ZnS(110) covered by TiNi
functional: r²SCAN
interfacial energy σ: -0.02 J m⁻²

β-Ga$_2$O$_3$($\bar{2}$01) covered by ErSb
functional: r²SCAN
interfacial energy σ: -2.99 J m⁻²

ZnO(10$\bar{1}$0) covered by In
functional: r²SCAN
interfacial energy σ: 0.69 J m⁻²

W2B on c-BN(001)
functional: r²SCAN
interfacial energy σ: 4.53 J m⁻²

Si(110) covered by Zr$_2$Si, with Pd segregation
functional: r²SCAN
interfacial energy σ: 0.30 J m⁻²

6H-SiC(0001) covered by CuTe
functional: r²SCAN
interfacial energy σ: 1.81 J m⁻²

6H-SiC(0001) covered by Zn
functional: r²SCAN
interfacial energy σ: 1.65 J m⁻²

AlN(10$\bar{1}$0) covered by ScIr
functional: r²SCAN
interfacial energy σ: 1.64 J m⁻²

InGaAs$_2$(110) covered by HfN
functional: r²SCAN
interfacial energy σ: 1.44 J m⁻²

Si(001) covered by YGa
functional: r²SCAN
interfacial energy σ: 0.09 J m⁻²

α-Ga$_2$O$_3$(11$\bar{2}$0) covered by La
functional: r²SCAN
interfacial energy σ: -7.85 J m⁻²

ZrPd3 on ZnO(0001)
functional: r²SCAN
interfacial energy σ: 0.60 J m⁻²

Y5Sn3 on AlN(000-1)
functional: r²SCAN
interfacial energy σ: 2.23 J m⁻²

ZnO(0001) covered by MoIr$_3$
functional: r²SCAN
interfacial energy σ: 2.33 J m⁻²

InAlAs$_2$(110) covered by CaSi
functional: r²SCAN
interfacial energy σ: -0.80 J m⁻²

AlN(10$\bar{1}$0) covered by Ni$_2$P
functional: r²SCAN
interfacial energy σ: 1.99 J m⁻²

IrGe on AlGaN2(000-1)
functional: r²SCAN
interfacial energy σ: 2.17 J m⁻²

Al on ZnTe(110)
functional: r²SCAN
interfacial energy σ: 0.83 J m⁻²

Sc3In on 6H-SiC(000-1)
functional: r²SCAN
interfacial energy σ: 0.32 J m⁻²

Ni5Ga3 on ZnSe(110)
functional: r²SCAN
interfacial energy σ: 1.28 J m⁻²

AlN(10$\bar{1}$0) covered by LaZn$_4$
functional: r²SCAN
interfacial energy σ: 1.79 J m⁻²

In$_2$AsP(001) covered by Zr$_5$Si$_3$
functional: r²SCAN
interfacial energy σ: -0.20 J m⁻²

InAlAs$_2$(001) covered by Ni$_2$Ge
functional: r²SCAN
interfacial energy σ: 0.81 J m⁻²

6H-SiC(000$\bar{1}$) covered by PdH
functional: r²SCAN
interfacial energy σ: 0.28 J m⁻²

Si(111) covered by ZrIr$_3$
functional: r²SCAN
interfacial energy σ: -0.36 J m⁻²

Ti2Pd on AlGaN2(10-10)
functional: r²SCAN
interfacial energy σ: 0.22 J m⁻²

Si(111) covered by Zr$_2$Cu
functional: r²SCAN
interfacial energy σ: -1.72 J m⁻²

Si(001) covered by CoSi, with Al segregation
functional: r²SCAN
interfacial energy σ: 1.48 J m⁻²

AlGaAs$_2$(001) covered by Gd$_3$Si$_5$
functional: r²SCAN
interfacial energy σ: -0.14 J m⁻²

GaN(000$\bar{1}$) covered by Zr$_2$Pd
functional: r²SCAN
interfacial energy σ: -0.77 J m⁻²

β-Ga$_2$O$_3$(010) covered by Be
functional: r²SCAN
interfacial energy σ: -1.92 J m⁻²

Ti2Ga3 on β-Ga2O3(100)
functional: r²SCAN
interfacial energy σ: -0.56 J m⁻²